Simulation summary

compound & system & theory & final-state Ge–Ge bond length for the shorter of the two newly formed bonds [Å] & product r(Ge–Ge), max of 2 new bonds [Å] \\
\hline
otherwise hydrogen-covered silicon (001)-(2×1) surface with SB steps in the rebonded configuration & reaction Ge2H6(g) → GeH3* + GeH3* (dissociative adsorption) at two neighbouring rebonded atoms at a step's foot (bare Ge and bare Ge), 4.73 nm² surface cell & r2SCAN+rVV10 & 2.42 & 2.43 \\